Simulation summary

crystal  system  method  remark  ZPE(TS) − ZPE(initial state of the path) [eV]  ΔE_ZPE of the TS with respect to the separated reactants [eV]  ZPE contribution to the overall reaction energy, from the separated reactants to the product [eV]
adsorbate-free W(110)  reaction Ta(NMe2)5 → Ta(NMe2)4* + NMe2* (dissociative adsorption), lateral cell area of 1.13 nm²  r2SCAN+rVV10  other bonds change too  -0.01  -0.04  -0.04